interstitial Sn in amorphous TaN, atom relaxed after insertion at the largest voids, unweighted mean over sites | DFT-r2SCAN (remark: this method missed its lab check; a learned potential made the glass; the glass settled further at some sites; single hops understate the barrier to diffusion) | lowest barrier for a single hop 2.54 eV | saddle-point solution energy of the lowest-barrier hop vs. bulk Sn 4.46 eV
interstitial W in amorphous W$_2$C, atom relaxed after insertion at the largest voids, unweighted mean over sites | DFT-r2SCAN (remark: this method missed its lab check; a learned potential made the glass; the glass settled further at some sites; a lower path may be missing; some hops don't start from their lowest state; single hops understate the barrier to diffusion) | lowest barrier for a single hop 1.95 eV | saddle-point solution energy of the lowest-barrier hop vs. bulk W 3.06 eV
an extra Rh atom in amorphous Ni55W45, relaxed from the largest voids, mean over sites | RPBE on r²SCAN geometries (remark: the same calculation in r2SCAN missed its lab check; a learned potential made the glass; other atoms move most in some hops; some hops don't start from their lowest state; single hops understate the barrier to diffusion) | lowest barrier for a single hop 1.94 eV
interstitial Al in amorphous Ta$_2$N, atom relaxed after insertion at the largest voids, unweighted mean over sites | RPBE on r²SCAN geometries (remark: the same calculation in r2SCAN missed its lab check; a learned potential made the glass; a lower path may be missing; other atoms move most in some hops; the glass settled further at some sites; single hops understate the barrier to diffusion) | lowest barrier for a single hop 1.80 eV | saddle-point solution energy of the lowest-barrier hop vs. bulk Al 1.90 eV
interstitial Cu in amorphous W$_{50}$Si$_{20}$N$_{30}$, atom relaxed after insertion at the largest voids, unweighted mean over sites | PBEsol on r²SCAN geometries (remark: the same calculation in r2SCAN missed its lab check; a learned potential made the glass; the glass settled further at some sites; other atoms move most in some hops; single hops understate the barrier to diffusion) | lowest barrier for a single hop 0.95 eV | saddle-point solution energy of the lowest-barrier hop vs. bulk Cu 1.51 eV
interstitial Nb in amorphous Ti$_{42}$C$_{17}$N$_{41}$, atom relaxed after insertion at the largest voids, unweighted mean over sites | DFT-r2SCAN (remark: this method missed its lab check; a learned potential made the glass; single hops understate the barrier to diffusion) | lowest barrier for a single hop 1.54 eV | saddle-point solution energy of the lowest-barrier hop vs. bulk Nb 0.60 eV
interstitial Ru in amorphous TiB$_2$, atom relaxed after insertion at the largest voids, unweighted mean over sites | DFT-r2SCAN (remark: this method missed its lab check; a learned potential made the glass; the glass settled further at some sites; a lower path may be missing; single hops understate the barrier to diffusion) | lowest barrier for a single hop 2.27 eV | saddle-point solution energy of the lowest-barrier hop vs. bulk Ru 1.21 eV
interstitial Zn in amorphous TaN, atom relaxed after insertion at the largest voids, unweighted mean over sites | PBEsol on r²SCAN geometries (remark: the same calculation in r2SCAN missed its lab check; a learned potential made the glass; the glass settled further at some sites; single hops understate the barrier to diffusion) | lowest barrier for a single hop 1.32 eV | saddle-point solution energy of the lowest-barrier hop vs. bulk Zn 2.32 eV